Crystal & Space group & Case & Method & Remark & Result \\
\hline
thermal three-pulse ALD of Rh on Rh(100): Rh(MeCp)(chd) first, O2 second, H2 third & - & doses: 10 Pa for 2 s then 100 Pa for 10 s then 100 Pa for 10 s, with 5 s purges, chd: 1,3-cyclohexadiene & a mean-field microkinetic model on r2SCAN+rVV10//rev-vdW-DF2 (worse than guessing on published processes) & this model missed its lab check; the model has no sink for the precursor's carbon, so any that stays limits growth; saturation is unsure, as dense layers rebuild the surface; self-limited growth & net number of Rh atoms deposited per unit area per cycle at 100 °C 0.34 atoms/nm²; net number of Rh atoms deposited per unit area per cycle at 300 °C 2.9 atoms/nm²; net number of Rh atoms deposited per unit area per cycle at 400 °C 2.7 atoms/nm² \\
bare Cu2O(111) surface & - & C atom (bonded to 2 H, O and C) of intact adsorbed EtOH, surface concentration Γ = 0.81 nm⁻² & r2SCAN on r2SCAN+rVV10 geometries & another termination may be more stable; the surface is metastable, as it has a lower form; includes a rearrangement of the slab; less sure, as electrons probably drifted into a level that the hole pulls down & q_Bader(C) with the core hole (hole charge included) -0.61 e; increase in the adsorbate's Bader electron population with the core hole (an overestimate of the charge transfer) 0.20 \\
reactant complex of the gas-phase reaction Ru(C2H5)Cp(CO)2 + SiCl(OSiH3)3 → Ru(C2H5)Cl(CO)2 + Si(OSiH3)3(cyclo[CHCHCHCHCH]) & - & singlet; second reactant: a molecular model of a chloride; surface modeled: silica & PW6B95-D3(BJ)//ωB97X-D3(BJ) & not checked against measurements & enthalpy change from the free reactants at 298 K -29.5 kJ/mol \\
α-Al2O3 & R-3c & Ca on Al's site next to interstitial H, charge +2, spin 1, about C1 symmetry, nucleus: O with 4 Al at 1.87 to 2.19 Å and 1 O at 2.15 Å, with the most spin & PBEsol on HSE06 geometries & - & isotropic ¹⁷O HFCC -16.9 MHz; anisotropic ¹⁷O hyperfine coupling constant b (A∥ = a + 2b) -34.0 MHz; oxygen-17 quadrupole coupling constant (QCC) -6.68 MHz; Voronoi atomic spin population ρ 0.423 electrons \\
α-cristobalite-type SiO2(101) with a surface chlorine concentration of 4.9 × 10¹⁸ atoms m⁻² & - & Cl atom (in CH3AlCl; bonded to Al) of reacted AlMe2Cl (split into CH3AlCl2 (with Cl from the slab, on Cl) and CH3 (on Si)), surface concentration Γ = 0.61 nm⁻² & PBEsol ΔSCF on r2SCAN+rVV10 geometries & not checked against measurements; other products may be lower & core-level Cl 2p3/2 binding-energy shift relative to Cl bonded to Al in gaseous AlMe2Cl -0.70 eV \\
cubic yttria & - & substitutional Bi on the Y site, charge +1, spin 1/2, on the Y site with 6 O at a mean 2.28 Å, about S6 symmetry, nucleus: Y with 6 O at 2.22 to 2.37 Å, 3.55 Å from the atom with the most spin, mean of 6 alike & HSE06 & this charge is never the stable one & Voronoi atomic spin population ρ 0.002 electrons; p-projected spin magnetization within the atom's PAW sphere -0.001 electrons; d contribution to the site's PAW-sphere spin magnetisation 0.001 electrons; atomic f spin population ρ_f (PAW sphere) 0.001 electrons \\
reaction of InF3 with SiHCl3 to form In(SiCl3)F2 and HF in the gas phase & - & - & transition-state theory with Eckart tunneling on ωB97M-V//ωB97X-D3(BJ) & not checked against measurements & base-10 logarithm of the high-pressure-limit probability of reaction per collision at 100 °C -16.9; base-10 logarithm of the high-pressure-limit probability of reaction per collision at 200 °C -14.4; base-10 logarithm of the high-pressure-limit probability of reaction per collision at 300 °C -12.7; base-10 logarithm of the high-pressure-limit probability of reaction per collision at 400 °C -11.6 \\
H_i near the a-La2O3/a-SiO2 interface & - & a-La2O3 side, 3.1 Å from interface 1, nearest neighbors 1 La and 1 O (q = +1), 3 La (q = -1) & r2SCAN & one site in one model; the same calculation in HSE06 missed its lab check & E_t − E_v (+1/-1), a-La2O3 2.57 eV \\
gaseous Sc(NEtMe)2(OH) & - & name: bis(ethylmethylamido)(hydroxo)scandium & PBE0-D3(BJ)//ωB97X-D3(BJ) & not checked against measurements & VIE 7.20 eV; adiabatic IP (cation undergoes rearrangement) 6.67 eV; adiabatic electron affinity (EA_a) 0.32 eV; vertical photodetachment energy of the anion 0.63 eV \\
ZB indium(III) arsenide & - & substitutional Br on the As site, defect charge +2, conc. 1E20 cm-3, temp. 300 K, relaxation-time approx., w/o free-carrier scattering & HSE06 (partly with r2SCAN force constants) + T-matrix and Boltzmann transport & the same calculation in r2SCAN missed its lab check on dopants that give free carriers; the defect's scattering is probably a little low & phonon frequency at 50% cumulative lattice thermal conductivity 0.85 THz; phonon MFP at 50% thermal conductivity accumulation 470 nm \\
bilayer of GaSe-type GaInS2 (S-Ga-In-S from the bottom) on SnS2 midway between AbC AccA and AbC BaaB stacking & - & registry given bottom first, anions in caps, strained to a shared lattice constant a & optB86b-vdW & not checked against measurements & energy relative to AbC AccA stacking 17.56 meV per unit cell; perpendicular distance between facing atomic planes of neighbouring layers 3.148 Å; electrostatic potential step Δφ across the slab (vacuum above minus below) -330.2 mV \\
reaction Al(C2H5)I2* → AlI2* + C2H5* on Al-terminated D0₂₃-ZrAl3(110) & - & - & RPBE//rev-vdW-DF2 & this method puts whole depositions too far uphill & reaction energy at infinite separation of the adsorbed species -0.02 eV \\